Calculated properties

Formula	Space group	System	Theory	Remark	Result
hafnium zirconate	Pc	fluorine dopant on an oxygen site paired with a titanium dopant on a hafnium site (FO–TiHf), polar orthorhombic phase, Hf and Zr in alternate (001) planes, charge 0, spin 1/2, on the O site with 2 Hf and 1 Zr at a mean 2.11 Å, about C1 symmetry, nucleus: O with 1 Hf at 2.02 Å, 1 Zr at 2.11 Å and 1 Ti at 2.12 Å, 2.12 Å from the atom with the most spin	HSE06 hybrid DFT	-	¹⁷O HFC principal value A$_{ii}$ (lowest in magnitude) -1.60 MHz; principal component of A(¹⁷O) with the second-largest magnitude 4.24 MHz; ¹⁷O HFC principal value A$_{ii}$ (greatest in magnitude) 4.80 MHz; core-polarisation term of the isotropic ¹⁷O HFCC 0.58 MHz
Zn-alloyed BaTiO$_{3}$ perovskite with 1 Zn on the Ba sublattice per 8 formula units	-	stress-free, space group P4mm, pseudocubic axes a ≤ b ≤ c	r2SCAN+rVV10	not checked against measurements; includes local shifts around the defects	average a-axis polar displacement of titanium atoms 0.000 Å; mean Ti polar displacement along the b axis 0.000 Å; c component of the average Ti polar displacement 0.235 Å
Nd-doped, O-deficient anatase TiO$_{2}$ (2 Nd_Ti + 1 V_O in 16 f.u.)	-	lowest arrangement found, stress-free, space group P1, the ideal anatase cell's axes a ≤ b, single domain at 0 K and fixed strain	r2SCAN+rVV10 with PBEsol's Born charges and ε∞	this method missed its lab check; the anatase cell is partly reconstructed; functionals give different space groups; seems to include a switch that may be irreversible; the cell is polar, so this may be a frozen ferroelectric's response	a-axis relative permittivity between −1 and +1 MV/cm 81.7; induced polarization along the a axis at 1 MV/cm for the stiffer field polarity 5.51 μC/cm²; volumetric energy density on charging to 1 MV cm⁻¹ in the dielectrically stiffer sense along a 2.73 J/cm³; induced polarization P$_{ind}$ (1 MV/cm, E ∥ a, softer sense) 8.77 μC/cm²; capacitive energy density at an a-axis electric field of 1 MV/cm with the softer polarity 3.05 J/cm³
ZrSiO4	I41/amd	Al on Si's site next to P on Si's site, charge +1, spin 1/2, about Cs symmetry, nucleus: Si with 4 O at 1.63 Å, 3.32 Å from the atom with the most spin	DD-PBE0 on HSE06 geometries	-	site spin magnetisation (Voronoi-cell integration) -0.001 electrons
AlN(10-10), with one NH2 on each top Al and one H on each top N	-	band of the wag of NH2 bonded to Al (mixed with the rock of NH2 bonded to Al; the higher in wavenumber of 2 such; one mode per cell) at the reacting site before the step N-H* + N-Hf(NH2)3* → (N)2Hf(NH2)2* + NH3 (earlier: HfCl4 binds at N-H and loses Cl as HCl, then NH3 replaces the grafted group's Cl with NH2, releasing HCl (three times)), 0.9 nm² cell	r2SCAN+rVV10	-	relative weight of the specified vibration in the band 30 %
amorphous InGaZnO_x (In/Ga/Zn molar ratio 1/1/4)	-	O atom (bonded to 2 In and 2 Zn; 3.14 Å from the defect) at an O vacancy (charge +2; the missing O was bonded to 2 In and 2 Zn; nearest metals Zn at 2.2 Å, Zn at 2.2 Å, Ga at 2.7 Å, In at 2.8 Å and In at 2.9 Å)	r2SCAN meta-GGA	such values missed their lab check; a learned potential made the glass; the sign means little, as η is near 1	nuclear quadrupole coupling constant C_Q of ¹⁷O 3.35 MHz; quadrupolar asymmetry parameter η$_{Q}$ 0.97
a-In-Ga-O (cation ratio In:Ga = 1:5)	-	Ga atom (bonded to 5 O; 3.14 Å from the defect) at interstitial H (charge +1; as a hydroxyl; nearest metals Ga at 2.4 Å, Ga at 2.6 Å, Ga at 2.7 Å, In at 2.8 Å and In at 2.9 Å)	HSE06 on r2SCAN geometries	such values missed their lab check; a learned potential made the glass	⁷¹Ga C_Q -10.1 MHz
Nb3B4	Immm	(001) top surface, current in that plane and perpendicular to [100], single crystal with fully diffuse surfaces	r2SCAN + a Boltzmann size-effect model	not checked against measurements; its bulk resistivity comes from a calculation that missed its lab check	electrical resistivity at T = 295 K for a square cross-section interconnect line with 5 nm width 35.3 uOhm cm; electrical resistivity at T = 295 K for a square cross-section interconnect line with 10 nm width 22.6 uOhm cm; electrical resistivity at T = 295 K for a square cross-section interconnect line with 20 nm width 16.1 uOhm cm
a-Ga-Zn-O (cation ratio Ga:Zn = 2:1)	-	Zn atom (neighbours O at 1.93, 1.97 and 2.05 Å; H at 1.63 Å; nearest metal Ga at 2.71 Å; 1.63 Å from the defect) at interstitial H (charge -1; as H on metal; nearest metals Zn at 1.6 Å, Ga at 1.9 Å, Ga at 2.9 Å, Ga at 2.9 Å and Ga at 3.0 Å)	HSE06 ΔSCF on r2SCAN geometries	not checked against measurements; a learned potential made the glass; usually not the lowest form at this charge; without the cell's charged background, about 0.2 eV higher per unit of positive charge	ΔBE(Zn 2p) relative to the Zn mean in the defect-free film -0.38 eV
aq. H$_{2}$O$_{2}$ oxidation of GeH$_{2}$(SiH$_{3}$)-SiH$_{3}$ (Ge-Si bond, SiGe cluster model)	-	1 further explicit water, etchant at 1 mol/L, multistep oxidation	ωB97M-V/SMD//B3LYP-D4	this method missed its lab check; the change with temperature is unreliable; ωB97M-V's barriers for Ge and SiGe are far above those from measured etch rates	activation free energy at 80 °C (largest rise from the reactants or any earlier minimum) 149.7 kJ/mol; log₁₀(k$_{TST}$/s⁻¹) per bond (80 °C, [etchant] = 1 M) -9.3
amorphous HfO$_{2}$ with a surface OH density of 6.7 nm⁻²	-	surface Hf atom (bonded to 6 O, and to N of the adsorbate; 2.9 Å below the adsorbate-free surface's top heavy atom) beside intact adsorbed Mo(NMe2)4, coverage 0.84 per nm²	HSE06 ΔSCF on r2SCAN+rVV10 geometries	its lab check passed, but had no case like this; one small patch, and a learned potential made the glass; a lower magnetic state wasn't used; at best metastable, as a reacted form is lower; less sure, as electrons probably drifted into a level that the hole pulls down; less sure for a transition metal in a compound	ΔBE(Hf 4f7/2) vs. the substrate peak 0.45 eV
free-standing (101) slab of tetragonal (P42/nmc) Hf$_{0.5}$Zr$_{0.5}$O$_{2}$ with 6 cation layers	-	indexed on a 3.6 × 3.6 × 5.2 Å cell, Hf and Zr in alternate planes, bare, doped with 1 Y for Hf and 1 interstitial H per 45 Å² cell, dopants in the outermost cation layer	one-shot HSE06 on r2SCAN+rVV10 orbitals and geometries	not checked against measurements	Y incorporation energy (sources: bixbyite Y$_{2}$O$_{3}$ and H$_{2}$O, sink: monoclinic HfO$_{2}$) -1.832 eV per Y